CCSD(T)//ωB97X-D3(BJ) gives the gas-phase dissociation AlMe2(O2CH) → AlMe2 + O2CH (remark: not checked against measurements) a bond dissociation energy D_0 of 6.18 eV.